PBE gives cubic perovskite BaGeO3 (space group Pm-3m) (remark: doubtful) a density of states within about 0.4 eV of the Fermi level of 0.098 states/eV per atom. PBEsol gives orthorhombic CoFe<sub>2</sub>Ni<sub>2</sub>Pd<sub>2</sub>Pt (space group Pmmm, No. 47) ((1,1) superlattice) a density of states within about 0.4 eV of the Fermi level of 0.871 states/eV per atom, a spin polarisation near the Fermi level of -57.26 % and a largest spin moment on one atom of 3.164 μB.